Task: estimate the transition-state theory on r2SCAN+rVV10 (no better than guessing on published processes) result for the initial uptake of (1,3-cyclohexadiene)(p-cymene)ruthenium after the inhibitor acetic acid (100 Pa; a layer with a one-molecule gap in each cell wherever it stays) on bare ruthenium(0001) versus amorphous SiO2, OH coverage 4.1 nm⁻² (at 10 Pa precursor) (remark: this method missed its lab check on sticking probabilities; first steps on ideal surfaces, not a film's selectivity; one patch of a glass that a learned potential made; the limits are for a further step that takes 1 s or no time; the slab has a lower form; this approach missed its lab check on selectivity; uptake on Ru(0001) is rough; uptake on SiO2 is rough).
Answer: log10 uptake-rate ratio, Ru(0001) over SiO2, at 150 °C (lower bound) -10.3, log10 uptake-rate ratio, Ru(0001) over SiO2, at 250 °C (lower bound) -8.3, orders of magnitude by which uptake on Ru(0001) is faster than on SiO2 at 150 °C, upper limit 2.7 and orders of magnitude by which uptake on Ru(0001) is faster than on SiO2 at 250 °C, upper limit 4.7